Q: What does RPBE//rev-vdW-DF2 give for Cl loss from SiCl3OCH(CH3)2* to give SiCl2OCH(CH3)2* and Cl* on Si-terminated C49-TiSi2(021) (a axis shortest, b axis longest) (remark: the saddle is mainly another motion than the bond's breaking)?
A: The apparent activation energy relative to the gas-phase reactant is 1.37 eV.

Task: estimate the r²SCAN + Boltzmann transport with a constant mean free path result for ReAl12 (Im-3) (r2SCAN structure) (remark: not checked against measurements).
Answer: Δρ_⊥/ρ_0 (orbital, averaged over three axes, Bλ = 100 T·nm) 2.6 %, Δρ_⊥/ρ_0 (orbital, averaged over three axes, Bλ = 1000 T·nm) 39 %, orbital LMR at B × MFP = 100 T nm (mean of three axes) 1.5 % and orbital LMR at B × MFP = 1000 T nm (mean of three axes) 31 %